{"compound": "HfZr5N4", "space_group": "Pm", "method": "r²SCAN", "average nearest-neighbor distance around Hf (CN = 3) [Å]": 2.262, "average nearest-neighbor distance around Zr (CN = 3) [Å]": 2.298}
{"compound": "HfO4S2Te2Zr3", "space_group": "P1", "method": "LDA", "average nearest-neighbor distance around Hf (CN = 3) [Å]": 2.071}